Computed values

Calculations on Lu2Mo4O15 (P21/c) with DFT-HSE06 yield a formation energy of -2.42 eV/atom.
With r²SCAN+rVV10, we obtain for Be2PH (Pmc21) a formation energy of -0.22 eV/atom.